Computed values

tetragonal Ga2AlBN4 (#111), +1.5% (001) biaxial strain by SOGGA -> computed bandgap 2.8 eV
cubic AlVO4 (#216), under an applied pressure of 1.5 GPa by HSE12s -> computed bandgap 5.4 eV
trigonal Ge3C (#164), at the lattice parameters of Si3C by DFT (PBEsol) -> nearest-neighbor distance averaged over all atoms 2.026 Å, average first-shell bond length around the Ge site 2.129 Å
monoclinic Rb2Be2Br5Cl (#8) by DFT (PBEsol) -> mean clamped-ion dielectric constant 2.861, zero-frequency electronic refractive index (directional average) 1.692
tetragonal AuIn2 (#123) by hybrid DFT (HSE06) -> near-Fermi-level density of states (DOS, window half-width ≈ 0.2 eV) 0.277 states/eV per atom
tetragonal K2ZnCl4 (#139) by PET-OMat-S (machine-learned potential) -> enthalpy of formation -1.7 eV atom⁻¹
rhombohedral LaCuGa2 (#166) by DFT (LDA) (remark: doubtful: it includes the strain energy of another functional's geometry) -> enthalpy of formation -0.5 eV atom⁻¹
tetragonal AuAlS2 (#140), at the lattice parameters of InAlS2 by DFT (LDA) -> near-Fermi-level density of states (DOS, window half-width ≈ 0.2 eV) 0.241 states/eV per atom
rhombohedral Na2ScInCl6 (#146) by DFT (PBEsol) -> orientationally averaged effective hole mass (harmonic average) 2.127 m_e, arithmetic mean of the Voigt and Reuss shear moduli 6.95 GPa, polycrystalline Young's modulus (Hill) 18.71 GPa, stiffness matrix element C11 29.63 GPa, stiffness matrix element C12 16.92 GPa
trigonal AlB7N8 (#156) by DFT (r2SCAN) (remark: without LO-TO splitting) -> highest phonon wavenumber at q = 0 (without LO–TO splitting) 1279 cm-1
rhombohedral Ca2Ni3As (#166), at the lattice parameters of Ca2Rh3As by DFT (r2SCAN) -> softest optical mode frequency at q = 0 (negative if unstable) 53.27 cm-1
K2Li2SeTe (P4mm), -1.2% uniaxial strain along [110] by DFT (r2SCAN) -> softest optical mode frequency at q = 0 (negative if unstable) 79.75 cm-1, mean clamped-ion dielectric constant 3.935, zero-frequency electronic refractive index (directional average) 1.984
orthorhombic Hg3Se2Te (#25) by PET-OMat-S (machine-learned potential) -> arithmetic mean of the Voigt and Reuss shear moduli 13.69 GPa, polycrystalline Young's modulus (Hill) 36.64 GPa, VRH Poisson's ratio 0.339, speed of sound (longitudinal, polycrystalline) 2.737 km/s, transverse sound velocity vt of the polycrystalline aggregate 1.352 km/s, Debye temperature from elastic constants 141.2 K
Zr2Ta2CoIrSi4 (C222) by PBEsol+SOC -> near-Fermi-level density of states (DOS, window half-width ≈ 0.4 eV) 0.827 states/eV per atom, highest spin moment of any atom 0.671 μ_B, largest magnitude of the atomic orbital moment μL 0.064 μ_B
Cs2KLa3Te6 (C2/m), on the lattice of Cs2KAc3Te6 by DFT (PBEsol) -> εs 15
tetragonal NaLiAl2Te4 (#82) by DFT (LDA) -> orientationally averaged effective hole mass (harmonic average) 0.472 m_e
monoclinic Ag2H6P2IBr (#6) by DFT (r2SCAN) -> avg. NN distance at the P site (3 neighbors) 1.409 Å
monoclinic ZrTiGeSi3 (#5) by DFT (r2SCAN) -> avg. NN distance at the Zr site (10 neighbors) 2.790 Å
trigonal Cd2SeTe (#156) by TPSSh -> computed direct band gap 0.974 eV
tetragonal Na2BaSrSb2 (#115) by DFT (r2SCAN) -> electron band mass 0.21 m_e
monoclinic In2GaAlP4 (#8), -1.2% (100) biaxial strain by hybrid DFT (HSE06) -> computed direct band gap 1.989 eV
tetragonal ScGe2TaO8 (#119) by DD-r2SCANH+SOC -> computed direct band gap 6.745 eV
monoclinic GaAlS2Se (#8) by PET-OMAD-S (machine-learned potential) -> enthalpy of formation -0.8 eV atom⁻¹
tetragonal LiAgAl2Se4 (#121) by hybrid DFT (HSE06) -> computed bandgap 2.6 eV